At the r2SCAN+rVV10 level, a-Hf–Al–O–N (24.2 at.% Hf, 13.6 at.% Al, 49.2 at.% O and 13.1 at.% N) (remark: a learned potential made the glass) shows a vibrational specific heat (harmonic, T = 100 K) of 0.123 kJ/(kg K), a vibrational specific heat (harmonic, T = 150 K) of 0.187 kJ/(kg K), a vibrational specific heat (harmonic, T = 200 K) of 0.241 kJ/(kg K), a vibrational specific heat (harmonic, T = 250 K) of 0.284 kJ/(kg K), a vibrational specific heat (harmonic, T = 300 K) of 0.316 kJ/(kg K) and a vibrational specific heat (harmonic, T = 400 K) of 0.359 kJ/(kg K).